{"compound": "Mo6WTa2", "space_group": "C2/m", "system": "under uniaxial strain of -2% in the [001] direction", "method": "MACE-MPA-0 (machine-learned potential)", "V/N [Å³/atom]": 16.1}
{"compound": "ordered Si0.5Ge0.375Sn0.125", "space_group": "Pmm2", "method": "r²SCAN", "longest Sn bond length in the first coordination shell [Å]": 2.572}
{"compound": "SnSiO4", "space_group": "Cmmm", "method": "mBJ", "calculated bandgap [eV]": 3.80}
{"compound": "Sn3S", "space_group": "Pmm2", "system": "+3% biaxial strain in (001), no Poisson relaxation", "method": "PET-OMAD-S (machine-learned potential)", "elastic strain energy [meV atom⁻¹]": 17.01, "mean in-plane stress σ∥ (positive = tensile) [GPa]": 3.196}